First-principles data

Crystal  Symmetry  Method  Atomic volume [A^3/atom]
V2Rh2Au  P4/mbm, no. 127  r²SCAN  14.7
La2YIn  P4/mmm, no. 123  r²SCAN  31.3
Y3Ru4Si12  Cmce  r²SCAN  16.0
BaNi2SbAs  I4mm  r²SCAN  21.9
Ru5PdAl6  Immm, no. 71  r²SCAN  13.3
Ag4TeO5  C2/c, no. 15  r²SCAN  13.7
La3Zn3In2  Cmcm, no. 63  r²SCAN  26.0
Ta4NbRh  Cmmm, no. 65  r²SCAN  17.1
Li2CmMo4PoO16  P-4, no. 81  r²SCAN  12.5
PaRu3  Pm-3m, no. 221  r²SCAN  16.2
Sr2Ir2Si2B  C2/m, no. 12  r²SCAN  20.4
KLiCuBr3  C2/m, no. 12  r2SCAN+rVV10  28.5
ErPdAs  Pnma, no. 62  r²SCAN  18.7
CsAg3VS4  P-43m, no. 215  r2SCAN+rVV10  27.2
TlHgUBr6  P-31c, no. 163  r2SCAN+U  42.4
Y8Te  P-62m  r²SCAN  32.1
Ba2Pt4CuGe3  P-4m2, no. 115  r²SCAN  20.6
PbCH5SBr3  Pm, no. 6  r²SCAN  19.8
Eu3O4Br  Cmcm, no. 63  r²SCAN  18.3
Cs3AgO2  Pnnm  r2SCAN+rVV10  28.0
Sc5Zn4Ga  P4/mmm, no. 123  r²SCAN  18.5
ScFe4Al8  I4/mmm, no. 139  r²SCAN  14.2
Sc5Te6  P-3m1, no. 164  r2SCAN+rVV10  27.2
Sr6In2P  P21/c, no. 14  r²SCAN  40.4
Eu2RhIrSn4  Amm2, no. 38  r²SCAN  23.2
Tl3CrSb3S8  R-3m, no. 166  r2SCAN+rVV10  25.2
CoSb(PO4)2  P-1, no. 2  r2SCAN+U  12.5
YMgAgCd  F-43m  r²SCAN  22.0
CuAgZn2  P4/mmm  r²SCAN  14.0
Rb2Li2GeS4  C2/c, no. 15  r2SCAN+rVV10  24.6
Ti5Cu  Cmmm, no. 65  r²SCAN  16.3
CrMn2FeN  P4/mmm, no. 123  r²SCAN  12.1